First-principles data

When the Mg-Sc-In compound MgSc₂In (space group Cmcm) is calculated with MS0, the E_f is -0.37 eV per atom. We ran DFT-r2SCAN on Pb₄CdS₃Se₂ (space group R3m) and found that its E_f is -0.68 eV per atom.